Compound  System  Method  Remark  Result
C DB (C3≡C•, central C on a top-layer Si site) near the SiO2/4H-SiC interface (polar faces, model 4)  0.9 Å into the 4H-SiC from interface 1, the Si face, (0001), of 4H-SiC against SiO2, total charge 0, reaction: C• + H2 → C-H + H  r²SCAN  one path at one site in one model; only H's modes are counted; the same calculation in HSE06 missed its lab check  ΔE_ZPE‡ (forward, H) -0.097 eV; ZPE(TS) − ZPE(initial state), D isotope -0.068 eV; zero-point contribution to the barrier of the back reaction with hydrogen -0.105 eV; ZPVE correction to the reverse reaction barrier with D -0.074 eV; ΔE_ZPE (reaction, H) 0.008 eV; ZPE correction to the reaction energy (D) 0.006 eV
bare Ru(0001) slab  reaction Ru(dmbd)(CO)3 → C9H9O3Ru* + H* (by C-H scission; Ru(dmbd)(CO)3 = tricarbonyl(2,3-dimethylbutadiene)ruthenium) at a full inhibitor layer of butanal (bound by butanal → C4H7O* + ½ H2; 3.8 per nm²), 1.57 nm² cell, gas at 10 Pa  transition-state theory on rev-vdW-DF2//r2SCAN+rVV10  not checked against measurements; an unconfirmed saddle; the inhibitors move aside, over an unknown barrier; with estimated vibrations  log10(k/s⁻¹) from the adsorbed state at 250 °C -3.1
amorphous HfO2 with 6.7 OH per nm²  reaction O-H* + SiPh(OMe)3 → O-SiPh(OMe)2* + MeOH (SiPh(OMe)3 = trimethoxy(phenyl)silane), 1.19 nm² cell, gas at 10 Pa  transition-state theory on ωB97M-V//r2SCAN+rVV10  r2SCAN+rVV10 missed its lab check on sticking probabilities; includes a surface proton's move; one patch of a glass that a learned potential made; the saddle covers only part of the step  common logarithm of the net per-site reaction rate in s⁻¹ at 150 °C, competition from other reactions ignored 4.2; common logarithm of the net per-site reaction rate in s⁻¹ at 250 °C, competition from other reactions ignored 4.0; common logarithm of the net per-site reaction rate in s⁻¹ at 350 °C, competition from other reactions ignored 3.0; common logarithm of the net per-site reaction rate in s⁻¹ at 450 °C, competition from other reactions ignored 2.0
SiO2 glass with six Si atoms per OH group (represented by Si36O75H6)  reaction Si-OH + HCl → Si-Cl + H2O of one molecule with one Si-OH bond, at one 1.61 Å bond picked for a low transition state, with the attacked Si bonded to 4 O, and the leaving O to 1 H and 1 Si at an angle of 125° to the bond  r2SCAN+rVV10  this method missed its lab check on reaction energies; the glass is a bond-switching model  reaction free energy ΔG (T = 25 °C, p = 1 bar for each gas, byproduct desorbed into the gas) 0.43 eV; reaction free energy ΔG (T = 400 °C, p = 1 bar for each gas, byproduct desorbed into the gas) 0.40 eV; reaction free energy ΔG (T = 900 °C, p = 1 bar for each gas, byproduct desorbed into the gas) 0.39 eV
Ge-doped o-ZrO2 (Pca2₁) at 12.5% cation substitution with clustered dopants  stress-free, Zr28Ge4O64 cell, uniform polarization reversal through the tetragonal structure  GGA-PBEsol  the same calculation in r2SCAN+rVV10 missed its lab check; real films switch at far lower fields  intrinsic switching field from the maximum slope of the energy path, forward 8.6 MV/cm; intrinsic coercive field from the maximum slope of the switching path, backward 27.8 MV/cm
neutral Zr atom interacting with a neutral Tl atom in vacuum  lowest electronic state found, head-on collision, by centre-of-mass energy  scalar-relativistic ωB97M-V  not checked against measurements  closest-approach distance at 300 eV 0.984 Å; closest-approach distance at 1000 eV 0.736 Å; closest-approach distance at 3000 eV 0.535 Å
silicon dangling bond back-bonded to one silicon and two germanium atoms near the interface of HfO2/SiO2 on Si0.75Ge0.25(001) biaxially strained to match silicon  0.6 Å into the Si0.75Ge0.25 from interface 4, the lower (001) face of Si0.75Ge0.25 against SiO2, total charge +1, reaction: Si-H + H on an anion → bare Si + H2  r2SCAN + transition-state theory with a kT/h prefactor  one path at one site in one model; the same calculation in HSE06 missed its lab check  lg(kf/s⁻¹), ZPE-corrected, at 125 °C 9.7; lg(kf/s⁻¹), ZPE-corrected, at 400 °C 11.2
neutral He atom interacting with a neutral Be atom in vacuum  lowest electronic state found, relative to the separate atoms  scalar-relativistic r2SCAN  not checked against measurements  interatomic potential at 0.05 Å 1801.6 eV; interatomic potential at 0.07 Å 1173.5 eV; interatomic potential at 0.1 Å 724.2 eV; interatomic potential at 0.125 Å 527.8 eV; interatomic potential at 0.15 Å 404.1 eV; interatomic potential at 0.2 Å 260.4 eV
substitutional F on the O site in amorphous In-Ga-O (In:Ga = 2:1)  at an O site originally bonded to In at 2.12 Å, In at 2.15 Å, In at 2.24 Å, In at 2.26 Å, Fermi level at the conduction band minimum, against ½F2 and ½O2  HSE  a learned potential made the glass; not checked against measurements; one site in one model  defect formation energy E^f[X^q] for q = +1 -1.09 eV; defect formation energy E^f[X^q] for q = -1 1.00 eV
bare Si0.5Ge0.5(001)-2×1 surface, epitaxially strained to silicon (−2.0%)  reaction AsH3(g) → AsH2* + H* (dissociative adsorption) at the two atoms of one dimer (bare Si and bare Si), 2.36 nm² cell  r2SCAN+rVV10  one random arrangement of the alloy  ΔE_ZPE of the intrinsic activation barrier (adsorbed state → TS) -0.08 eV; ΔE_ZPE of the TS with respect to the separated reactants -0.01 eV; zero-point correction to E_ads before reaction 0.07 eV; ZPE correction to the reaction energy, separated reactants → product 0.06 eV
single gas-phase pair of neutral In atoms  lowest electronic state found, relative to the separate atoms  scalar-relativistic CCSD(T)  not checked against measurements  interatomic potential at 0.9 Å 427.6 eV; interatomic potential at 1 Å 278.5 eV; interatomic potential at 1.1 Å 183.4 eV; interatomic potential at 1.2 Å 118.1 eV; interatomic potential at 1.3 Å 75.86 eV; interatomic potential at 1.4 Å 49.00 eV
bond scission in SiCl4* yielding SiCl3* + Cl* on hexagonal MoSi2(10-11) terminated by Si atoms  -  r2SCAN+rVV10//rev-vdW-DF2  not checked against measurements  reaction energy for separately adsorbed reactants and products -0.85 eV